Computed values

hybrid DFT (HSE06) gives SiC2N4 [Pn-3m] (+1.2% biaxial strain in the (111) plane) a theoretical energy gap of 5.58 eV.

DFT (r2SCAN) predicts that NiPtCuAl3 [Pmm2] (at 7.5 GPa) has a volume per atom of 15.1 Å^3/atom.

DFT (PBEsol) gives Mg3SSe2 [P3m1] a lowest zone-center optical phonon frequency (negative if imaginary) of 32.53 cm^-1, a one-third of the trace of the high-frequency dielectric tensor of 4.538, a zero-frequency electronic refractive index (directional average) of 2.130 and a refractive index difference ne − no of 0.028.

SCAN+rVV10 gives Co2Te [Cmcm] a magnetic moment of 0.96 Bohr magnetons per atom.

r²SCAN+D3(BJ) predicts that TiMo2S6 [Cm] (-2% biaxial strain in the (100) plane) has a longest Mo bond length in the first coordination shell of 2.440 Å and a strain along the (100) plane normal of 1.771 %.

vdW-DF2 gives InSbSeTe2 [R-3m] (R-3m order with 0% unlike pairs) (remark: doubtful: it includes the strain energy of another functional's geometry) a relative energy vs. the R-3m ordering with 33% heteroatomic pairs of 7.439 meV/atom.

vdW-DF-cx predicts that Ni2AgSn6 [C2/m] (-0.75% biaxial strain in the (001) plane) has a density of states within about 0.2 eV of the Fermi energy of 0.445 states/eV per atom.

DFT-LDA gives CaBi2SnO6 [P-6m2] a theoretical energy gap of 0.96 eV.

DFT (PBEsol) gives Au2CuSn [Fm-3m] (at 6 GPa) (remark: without LO-TO splitting) a highest phonon wavenumber at q = 0 (without LO–TO splitting) of 145 cm^-1.

DFT (r2SCAN) predicts that Co2PdFe4 [I4mm] (+1.6% biaxial strain in the (110) plane) has a strain along the (110) plane normal of -1.404 %.

PET-MAD-S 1.6 (machine-learned potential) predicts that InSeS [P2_1/c] (remark: without LO-TO splitting) has a highest phonon wavenumber at q = 0 (without LO–TO splitting) of 342 cm^-1.

DFT (PBEsol) gives RbTe [Pbam] (+2.4% uniaxial strain along [100], other dimensions held) an average distance from each atom to its closest neighbor of 3.209 Å, a minimum first-shell distance around Rb of 3.579 Å and a longest Rb bond length in the first coordination shell of 3.972 Å.